Calculated properties

crystal & space group & case & theory & remark & conduction-band effective mass [m_0] \\
\hline
monoclinic Ga6P5As & #8 & - & DFT (PBE) & doubtful & 0.23 \\
rhombohedral ordered In0.5GaAl0.5O3 & #146 & shear strain of +3.38% between the [0001] and [11-20] directions & r2SCAN meta-GGA & - & 0.27 \\
ScGaAl2N4 & P3m1 & - & rSCAN & - & 0.94 \\
tetragonal ordered Hf0.75Ti0.25O2 & #121 & - & r²SCAN+SOC & - & 3.02 \\
YTaBr7Cl & P1 & +2.4% biaxial strain in the (100) plane, other dimensions held & optB88-vdW & doubtful & 1.98 \\
orthorhombic YSc2In2N5 (yttrium scandium indium nitride) & #63 & - & r2SCAN meta-GGA & - & 0.41 \\
KLaTiO4 & P4/nmm & +1.6% biaxial strain in the (001) plane & r2SCAN meta-GGA & - & 0.88 \\
BaSnZr2O6 & Pmm2 & +1% biaxial strain in the (001) plane & DFT (PBEsol) & - & 0.83 \\
monoclinic Ba2SrTi3O9 (barium strontium titanium oxide) & #8 & -0.5% equibiaxial strain in (001) & r2SCAN meta-GGA & - & 0.83 \\
BaPbTi2O6 & Pmm2 & +2% uniaxial strain along [001], other dimensions held & DFT (PBEsol) & doubtful & 0.71 \\
Sr3MgPtO6 & R-3c & - & mBJ & doubtful & 3.38 \\
rhombohedral ordered AlAs0.5Sb0.5 & #160 & - & DFT-LDA & - & 0.11 \\
rhombohedral SnHfO3 (tin hafnium oxide) & #148 & - & DFT-LDA & - & 0.97 \\
Ba2ZrPbO6 & P4/mmm & - & DFT (PBE) & - & 0.18 \\
trigonal ordered Sn0.25Si0.75O2 & #143 & - & DFT (PBE) & - & 0.77 \\
monoclinic Al3As2Sb & #8 & - & WC & doubtful & 0.31 \\